Computed values

1. 4H-silicon carbide, interstitial H atom neighboring the C vacancy (Hᵢ–V_C), 4H, k site of the C sublattice, charge state 0 with S = 1/2, near-Cs symmetry: r2SCAN on HSE06 geometries spin population summed over all C atoms 0.26 electrons, spin population summed over all H atoms 0.14 electrons, spin population summed over all Si atoms 0.59 electrons
2. silicon-I, interstitial H atom neighboring an interstitial C atom (Hᵢ–Cᵢ), q = 0, S = 1/2, approximately C1 symmetry: DD-PBE0 on HSE06 geometries spin population summed over all C atoms 0.02 electrons, spin population summed over all H atoms 0.00 electrons, spin population summed over all Si atoms 0.98 electrons
3. cubic diamond (carbon), Cu at a substitutional site (Cu_C), Q = -2, S = 1/2, point group ~Cs: r2SCAN on HSE06 geometries spin population summed over all C atoms 0.64 electrons, spin population summed over all Cu atoms 0.36 electrons
4. monoclinic HfO2 (P21/c), C on O's site next to F on O's site, charge +2, spin 1/2, on the O site with 3 Hf at a mean 2.08 Å and the O site with 3 Hf at a mean 2.08 Å, about C1 symmetry: r2SCAN on HSE06 geometries spin population summed over all C atoms 0.72 electrons, spin population summed over all F atoms 0.01 electrons, spin population summed over all Hf atoms 0.06 electrons, spin population summed over all O atoms 0.20 electrons
5. α-quartz silica (P3₂21), Ge on the Si site neighboring C on the Si site (Ge_Si–C_Si), q = -1, S = 1/2, approximately C1 symmetry: r2SCAN on HSE06 geometries (remark: this charge is never the stable one) spin population summed over all C atoms 0.00 electrons, spin population summed over all Ge atoms 0.46 electrons, spin population summed over all O atoms 0.53 electrons, spin population summed over all Si atoms 0.02 electrons
6. Si2N2O (Cmc21), C on N's site next to a vacancy of O, charge 0, spin 1/2, about C1 symmetry: r2SCAN on HSE06 geometries spin population summed over all C atoms 0.77 electrons, spin population summed over all N atoms 0.12 electrons, spin population summed over all O atoms 0.04 electrons, spin population summed over all Si atoms 0.07 electrons
7. beta-silicon nitride (P6₃/m), C on the Si site neighboring C on the Si site (C_Si–C_Si), Q = +1, S = 1/2, point group ~Cs: HSE06 spin population summed over all C atoms -0.01 electrons, spin population summed over all N atoms 1.00 electrons, spin population summed over all Si atoms 0.01 electrons